Simulation summary

| Compound | Case | Theory | Germanium–nitrogen separation along the bond to the leaving group [Å] | Magnitude of the unstable-mode frequency [cm⁻¹] |
|---|---|---|---|---|
| third transition state in the aqueous cleavage of the Ge-N bond of GeF3-NHGe(OH)3 (a cluster model of the oxidised surface of a nitride of Ge) by acid hydrolysis with H3O⁺ | 3 further explicit waters, etchant at 1 mol/L, associative path; at this point: H transfer | B3LYP-D4/C-PCM | 1.948 | 326 |